| Compound | Symmetry | System | Functional | Result |
|---|---|---|---|---|
| MnSnS4 | P2/m | nanosheet, 2-layer | LDA | vacuum work function 6.38 eV |
| InAl5N3As3 | Cm | phosphorus-on-arsenic substitution (site 2 of 3), substituted fraction x = 1/9 | r2SCAN50 | theoretical max. energy gap near EF 2.705 eV; theoretical energy gap between occupied and unoccupied states 2.705 eV |